DFT results

first intermediate in the aqueous oxidation of the Ge-Si bond of GeH(SiH3)(OH)-SiH3 (a cluster model of SiGe) by H2O2 with F⁻, 3 further explicit waters, etchant at 1 mol/L, its parts already together, multistep oxidation; at this point: with the bond whole; B3LYP-D4/C-PCM; Ge–Si distance to the leaving group 2.419 Å
second intermediate in the aqueous oxidation of the Ge-Si bond of Ge(SiH3)2(OH)-SiH3 (a cluster model of SiGe) by H2O2 with F⁻, 3 further explicit waters, etchant at 1 mol/L, its parts already together, multistep oxidation; at this point: with the bond broken and nothing in its place; B3LYP-D4/C-PCM; Ge–Si distance to the leaving group 3.118 Å
third intermediate in the aqueous oxidation of the Ge-Si bond of Ge(OH)3-SiH3 (a cluster model of SiGe) by H2O2 with F⁻, 3 further explicit waters, etchant at 1 mol/L, its parts already together, multistep oxidation; at this point: with the bond broken and nothing in its place; B3LYP-D4/C-PCM; Ge–Si distance to the leaving group 4.360 Å
third transition state (TS3) in the aqueous cleavage of the Ge-Si bond of Ge(SiH3)(OH)F-SiH3, a cluster model of SiGe, by F⁻, 3 further explicit waters, etchant at 1 mol/L, associative path; at this point: H transfer; B3LYP-D4/C-PCM; Ge–Si distance to the leaving group 4.255 Å; imaginary-mode frequency ν_i (magnitude) 676 cm-1
transition state 2 for aqueous-phase rupture of the Ge–Si bond by H₂O in a GeH2(SiH3)-SiH3 cluster representing SiGe, 4 further explicit waters, in pure water, direct path with no adduct; at this point: Ge-O breaks and H transfer; B3LYP-D4/C-PCM; Ge–Si distance to the leaving group 4.146 Å; imaginary-mode frequency ν_i (magnitude) 272 cm-1